With r2SCAN+rVV10, we obtain for IrO(O2)F (space group Immm, #71) a formation energy of -0.7 eV atom⁻¹.
With r2SCAN+U, we obtain for NiAs-type manganese(II) oxide a formation energy of -1.9 eV atom⁻¹. Experiment gives MnO (manganosite, Fm-3m) a formation enthalpy of -92 kcal/mol (298 K).
Calculations on the silver titanium sulfide Ag5TiS4 (space group P-1, #2) with r2SCAN+rVV10 yield a formation energy of -0.5 eV atom⁻¹.
Calculations on the bismuth gallium oxide BiGa2O5 (space group P21/c, #14) with r2SCAN+rVV10 yield a formation energy of -1.7 eV atom⁻¹.
Calculations on KCrVOS2 (space group Imma, #74) with DFT-r2SCAN yield a formation energy of -1.6 eV atom⁻¹.
Calculations on the copper nickel fluoride CuNiF8 (space group Imm2, #44) with DFT-r2SCAN yield a formation energy of -1.4 eV atom⁻¹.
With DFT-PBEsol, we obtain for TiTa7Fe4Ir6Sn8 (space group P-4m2, #115) a formation energy of -0.4 eV atom⁻¹.
Calculations on CsK6NaGe6Si2 (space group Pa-3) with DFT-r2SCAN yield a formation energy of -0.3 eV atom⁻¹.
With r2SCAN+rVV10, we obtain for AgAu(OH)2 (space group Pnnm, #58) a formation energy of -0.5 eV atom⁻¹.
With r2SCAN+U, we obtain for the cesium vanadium fluoride CsVF3 (space group P63mc, #186) a formation energy of -3.0 eV atom⁻¹.
With DFT-r2SCAN, we obtain for CaMg5Bi3 intermetallic (space group P2/m, #10) a formation energy of -0.4 eV atom⁻¹.
Calculations on AsTeF (space group P2, #3) with r2SCAN+rVV10 yield a formation energy of -1.0 eV atom⁻¹.
With r2SCAN+rVV10, we obtain for the rhodium manganese silicide Rh2MnSi (space group Fm-3m, #225) a formation energy of -0.7 eV atom⁻¹.
Calculations on ordered Cu2Te0.5Se2.5 (space group Pmmn, #59) with DFT-r2SCAN yield a formation energy of -0.1 eV atom⁻¹.
With r2SCAN+U, we obtain for the manganese indium oxide Mn2In2O7 (space group Fd-3m, #227) a formation energy of -1.9 eV atom⁻¹.
Calculations on ZrAu2AsP (space group P21/m, #11) with r2SCAN+rVV10 yield a formation energy of -0.6 eV atom⁻¹.
Calculations on CaSn(CO3)2 (space group P21/c, #14) with DFT-r2SCAN yield a formation energy of -1.9 eV atom⁻¹.
With r2SCAN+rVV10, we obtain for TiAgAu2P5 (space group Pmmm) a formation energy of -0.2 eV atom⁻¹.
Calculations on the magnesium aluminum selenide MgAl2Se4 (space group I-42m, #121) with r2SCAN+rVV10 yield a formation energy of -1.1 eV atom⁻¹.
Calculations on the barium yttrium indium antimonide Ba3YInSb4 (space group P21/c, #14) (NSP calculation) with DFT-r2SCAN yield a formation energy of -1.1 eV atom⁻¹.
With DFT-r2SCAN, we obtain for the copper iridium oxide CuIrO3 (space group P2/m, #10) a formation energy of -0.8 eV atom⁻¹.
Calculations on barium hexagallate (BaGa12O19) (space group P63mc, #186) with DFT-r2SCAN yield a formation energy of -2.2 eV atom⁻¹.
With DFT-r2SCAN, we obtain for VO(PO4) (space group Ama2) a formation energy of -2.4 eV atom⁻¹. As measured, VO(PO4) (phase not stated) has a formation enthalpy of -1658.5 kJ/mol (298 K).
Calculations on the thallium lead bismuth oxide TlPb2BiO4 (space group Cmm2, #35) with r2SCAN+rVV10 yield a formation energy of -1.2 eV atom⁻¹.
Calculations on the platinum molybdenum sulfide PtMoS4 (space group P42/mcm, #132) with r2SCAN+rVV10 yield a formation energy of -0.4 eV atom⁻¹.
With r2SCAN+rVV10, we obtain for ScIrSbTe5 (space group C2/m, #12) a formation energy of -0.5 eV atom⁻¹.
Calculations on the lanthanum zirconium nitride LaZr3N5 (space group C2/m, #12) with DFT-r2SCAN yield a formation energy of -1.8 eV atom⁻¹.
With optB86b-vdW, we obtain for the gold selenide AuSe3 (space group P2/c, #13) (NSP calculation) a formation energy of 0.0 eV atom⁻¹.
Calculations on the lead copper oxide Pb2Cu2O7 (space group Fd-3m, #227) with r2SCAN+U yield a formation energy of -0.7 eV atom⁻¹.
With HSE06+D3, we obtain for RuPoBr6 (space group P-1) a formation energy of -0.4 eV atom⁻¹.
With DFT-r2SCAN, we obtain for the lutetium ruthenium boride LuRu3B2 (space group P6/mmm, #191) a formation energy of -0.5 eV atom⁻¹.
Calculations on the tin tantalum oxide Sn2TaO6 (space group Cmmm, #65) with r2SCAN+rVV10 yield a formation energy of -2.3 eV atom⁻¹.